Formula	Symmetry	Case	Functional	Remark	Result
rhombohedral LaAlO3	R-3c	Zn substituting for Al, 1 in 14	PBEsol	-	net spin magnetisation per cell 1 Bohr magnetons; largest single-site spin moment (m_max) 0.116 Bohr magnetons
YScSb2	R-3m, rhombohedral	-	M06-SX	-	D(E) averaged from about 0.4 eV below to about 0.4 eV above EF 0.104 states/eV per atom
Cs3CuF6	P-1, triclinic	Cl_{F} (site 3 of 3), 1 in 18	PBE0	-	calculated maximum bandgap in the neighbourhood of the Fermi energy 3.961 eV; calculated HOMO-LUMO gap 3.841 eV; net spin magnetisation per cell 6 Bohr magnetons; largest single-site spin moment (m_max) 1.210 Bohr magnetons
C14 Nb2Ni3Si	-	-	PBEsol	-	atomic volume 13 Å³ per atom
HfTa2Nb2	-	(0001) film, about 10 Å thick (on the ordered crystal's own axes), with Ti for the outermost Ta	r2SCAN	-	D(E) averaged from about 0.2 eV below to about 0.2 eV above EF 1.199 states/eV per atom; spin polarisation in the vicinity of the Fermi level 10.75 %; largest single-site spin moment (m_max) 1.343 Bohr magnetons
MoPd5	Cmmm	-	PBEsol	-	minimum optical phonon frequency ω_min at the Γ point (imaginary modes negative) 124.7 cm-1
Zr5NbAu2	P-4m2, tetragonal	-	LDA	doubtful: it includes the strain energy of another functional's geometry	ΔHf -0.4 eV per atom
Y2Au2ZnHg2	Cm, monoclinic	-	LDA	doubtful: it includes the strain energy of another functional's geometry	ΔHf -0.7 eV per atom